Simulation summary

| crystal | case | method | remark | result |
|---|---|---|---|---|
| amorphous In-Ga-Zn-O (In:Ga:Zn = 2:1:1) | O atom (bonded to 3 In; to 4 In without the defect; 2.84 Å from the defect) at an O vacancy holding one H (charge +1; as H on metal; the missing O was bonded to 3 In and 1 Ga; nearest metals In at 2.0 Å, Ga at 2.0 Å, In at 2.7 Å, In at 3.3 Å and Ga at 3.6 Å) | r²SCAN | not checked against measurements; a learned potential made the glass; without the cell's charged background, about 0.2 eV higher per unit of positive charge; with the core hole its sign may differ | O 1s binding energy shift in the initial-state approximation, relative to the O mean in the pristine film -0.06 eV; ΔEB(O 1s, initial state) with respect to the same site in the defect-free cell -0.43 eV |
| non-crystalline InGaZnO₄ | O atom (bonded to 2 In, 1 Ga and 1 Zn; 3.86 Å from the defect) at interstitial H (charge -1; as H on metal; nearest metals Zn at 1.6 Å, Zn at 1.7 Å, Ga at 2.5 Å, Ga at 2.8 Å and In at 3.5 Å) | r²SCAN | not checked against measurements; a learned potential made the glass; usually not the lowest form at this charge; includes a lasting rearrangement of the glass; without the cell's charged background, about 0.2 eV higher per unit of positive charge; with the core hole its sign may differ | O 1s binding energy shift in the initial-state approximation, relative to the O mean in the pristine film 0.30 eV; ΔEB(O 1s, initial state) with respect to the same site in the defect-free cell -0.07 eV |
| amorphous GaZnO_x (Ga/Zn = 1/5) | O atom (bonded to 4 Zn; 3.23 Å from the defect) at an O vacancy (charge +2; the missing O was bonded to 4 Zn; nearest metals Zn at 2.4 Å, Zn at 2.5 Å, Zn at 2.5 Å, Zn at 2.7 Å and Zn at 3.6 Å) | r²SCAN | not checked against measurements; a learned potential made the glass; without the cell's charged background, about 0.2 eV higher per unit of positive charge; with the core hole its sign may differ | O 1s binding energy shift in the initial-state approximation, relative to the O mean in the pristine film 0.23 eV; ΔEB(O 1s, initial state) with respect to the same site in the defect-free cell 0.40 eV |
| amorphous In-Ga-Zn-O (In:Ga:Zn = 1:3:6) | O atom (bonded to 2 Ga and 2 Zn; 2.59 Å from the defect) at an O vacancy holding one H (charge -1; as H on metal; the missing O was bonded to 2 Ga and 2 Zn; nearest metals Ga at 1.3 Å, Zn at 1.8 Å, Zn at 2.0 Å, Zn at 3.1 Å and Ga at 3.6 Å) | r²SCAN | not checked against measurements; a learned potential made the glass; metals trap two of the electrons, and in HSE06 such forms are almost never as stable as charge +1; includes a lasting rearrangement of the glass; without the cell's charged background, about 0.2 eV higher per unit of positive charge; with the core hole its sign may differ | O 1s binding energy shift in the initial-state approximation, relative to the O mean in the pristine film 0.66 eV; ΔEB(O 1s, initial state) with respect to the same site in the defect-free cell 0.10 eV |
| amorphous GaZnO_x (Ga/Zn = 1/2) | O atom (bonded to 1 Ga and 3 Zn; to 1 Ga and 2 Zn without the defect; 3.13 Å from the defect) at an O vacancy (charge 0; the missing O was bonded to 2 Ga and 2 Zn; nearest metals Ga at 1.6 Å, Ga at 1.7 Å, Zn at 2.6 Å, Zn at 2.8 Å and Zn at 3.3 Å) | r²SCAN | not checked against measurements; a learned potential made the glass; includes a lasting rearrangement of the glass; with the core hole its sign may differ | O 1s binding energy shift in the initial-state approximation, relative to the O mean in the pristine film 0.40 eV; ΔEB(O 1s, initial state) with respect to the same site in the defect-free cell 0.58 eV |
| amorphous InGaO_x (In/Ga = 1/1) | O atom (bonded to 2 In and 2 Ga; 3.34 Å from the defect) at an O vacancy (charge 0; the missing O was bonded to 3 In and 1 Ga; nearest metals Ga at 1.8 Å, In at 1.8 Å, In at 2.2 Å, In at 2.5 Å and Ga at 3.3 Å) | r²SCAN | not checked against measurements; a learned potential made the glass; with the core hole its sign may differ | O 1s binding energy shift in the initial-state approximation, relative to the O mean in the pristine film -0.35 eV; ΔEB(O 1s, initial state) with respect to the same site in the defect-free cell -0.14 eV |
| amorphous In-Ga-Zn-O (In:Ga:Zn = 1:4:1) | O atom (neighbours Ga at 1.87 Å (which has 4 O), Ga at 2.04 Å (6 O), In at 2.08 Å (5 O)), pristine, quenched model 2 | r²SCAN | not checked against measurements; a learned potential made the glass | O 1s binding energy shift in the initial-state approximation, relative to the O mean in the pristine film -0.02 eV |
| amorphous In-Ga-Zn-O (In:Ga:Zn = 1:1:4) | O atom (bonded to 4 Zn; 2.53 Å from the defect) at an O vacancy holding one H (charge -1; as H on metal; the missing O was bonded to 4 Zn; nearest metals Zn at 1.5 Å, Zn at 1.7 Å, In at 2.1 Å, Zn at 2.7 Å and Zn at 3.3 Å) | r²SCAN | not checked against measurements; a learned potential made the glass; it may ionize in a larger cell; metals trap two of the electrons, and in HSE06 such forms are almost never as stable as charge +1; without the cell's charged background, about 0.2 eV higher per unit of positive charge; with the core hole its sign may differ | O 1s binding energy shift in the initial-state approximation, relative to the O mean in the pristine film -0.24 eV; ΔEB(O 1s, initial state) with respect to the same site in the defect-free cell -0.21 eV |
| amorphous In-Zn oxide (In:Zn = 1:5) | O atom (bonded to 1 In and 3 Zn; 3.46 Å from the defect) at interstitial H (charge -1; as a hydroxyl; nearest metals Zn at 2.4 Å, Zn at 2.5 Å, Zn at 2.5 Å, Zn at 2.6 Å and Zn at 2.7 Å) | r²SCAN | not checked against measurements; a learned potential made the glass; metals trap two of the electrons, and in HSE06 such forms are almost never as stable as charge +1; includes a lasting rearrangement of the glass; without the cell's charged background, about 0.2 eV higher per unit of positive charge; with the core hole its sign may differ | O 1s binding energy shift in the initial-state approximation, relative to the O mean in the pristine film 0.25 eV; ΔEB(O 1s, initial state) with respect to the same site in the defect-free cell 0.34 eV |
| amorphous In-Ga-Zn oxide (In:Ga:Zn = 4:1:1) | O atom (bonded to 2 Ga and 1 Zn; 2.98 Å from the defect) at an O vacancy (charge 0; the missing O was bonded to 1 In and 2 Ga; nearest metals Ga at 1.4 Å, In at 1.9 Å, Ga at 2.0 Å, In at 3.5 Å and In at 3.6 Å) | r²SCAN | not checked against measurements; a learned potential made the glass; with the core hole its sign may differ | O 1s binding energy shift in the initial-state approximation, relative to the O mean in the pristine film 0.17 eV; ΔEB(O 1s, initial state) with respect to the same site in the defect-free cell -0.10 eV |
| amorphous In-Ga-Zn oxide (In:Ga:Zn = 2:3:1) | O atom (bonded to 3 In and 1 Zn; 2.51 Å from the defect) at an O vacancy holding two H (charge +2; as one H on metal and a hydroxyl; the missing O was bonded to 2 In, 1 Ga and 1 Zn; nearest metals Ga at 1.8 Å, In at 2.2 Å, Zn at 2.5 Å, In at 2.5 Å and In at 3.6 Å) | r²SCAN | not checked against measurements; a learned potential made the glass; without the cell's charged background, about 0.2 eV higher per unit of positive charge; with the core hole its sign may differ | O 1s binding energy shift in the initial-state approximation, relative to the O mean in the pristine film -0.11 eV; ΔEB(O 1s, initial state) with respect to the same site in the defect-free cell 0.09 eV |
| amorphous In-Ga-Zn oxide (In:Ga:Zn = 1:2:1) | O atom (bonded to 2 In and 1 Ga; 2.96 Å from the defect) at an O vacancy (charge 0; the missing O was bonded to 1 In, 2 Ga and 1 Zn; nearest metals Ga at 1.6 Å, In at 1.7 Å, Ga at 2.1 Å, Zn at 2.5 Å and Zn at 3.6 Å) | r²SCAN | not checked against measurements; a learned potential made the glass; with the core hole its sign may differ | O 1s binding energy shift in the initial-state approximation, relative to the O mean in the pristine film -0.69 eV; ΔEB(O 1s, initial state) with respect to the same site in the defect-free cell -0.11 eV |
| amorphous In-Ga-Zn-O (In:Ga:Zn = 3:1:1) | O atom (bonded to 2 In and 2 Ga; 3.80 Å from the defect) at an O vacancy holding two H (charge +2; as one H on metal and a hydroxyl; the missing O was bonded to 1 In and 3 Zn; nearest metals In at 2.0 Å, Zn at 2.1 Å, Zn at 2.3 Å, Zn at 2.8 Å and Zn at 3.1 Å) | r²SCAN | not checked against measurements; a learned potential made the glass; without the cell's charged background, about 0.2 eV higher per unit of positive charge; with the core hole its sign may differ | O 1s binding energy shift in the initial-state approximation, relative to the O mean in the pristine film 0.52 eV; ΔEB(O 1s, initial state) with respect to the same site in the defect-free cell -0.12 eV |
| amorphous In-Ga-Zn-O (In:Ga:Zn = 5:1:3) | O atom (bonded to 2 In and 2 Zn; 3.75 Å from the defect) at an O vacancy (charge 0; the missing O was bonded to 2 In, 1 Ga and 1 Zn; nearest metals In at 1.6 Å, In at 2.0 Å, Zn at 2.5 Å, Ga at 2.8 Å and Zn at 3.6 Å) | r²SCAN | not checked against measurements; a learned potential made the glass; with the core hole its sign may differ | O 1s binding energy shift in the initial-state approximation, relative to the O mean in the pristine film 0.33 eV; ΔEB(O 1s, initial state) with respect to the same site in the defect-free cell 0.01 eV |
| amorphous In-Ga-Zn-O (In:Ga:Zn = 1:1:2) | O atom (bonded to 2 In and 1 Zn; 3.20 Å from the defect) at an O vacancy (charge 0; the missing O was bonded to 2 In and 2 Zn; nearest metals Zn at 1.7 Å, In at 1.7 Å, In at 2.3 Å, Zn at 3.0 Å and Ga at 3.5 Å) | r²SCAN | not checked against measurements; a learned potential made the glass; the structure isn't a minimum in HSE06; with the core hole its sign may differ | O 1s binding energy shift in the initial-state approximation, relative to the O mean in the pristine film -0.75 eV; ΔEB(O 1s, initial state) with respect to the same site in the defect-free cell -0.14 eV |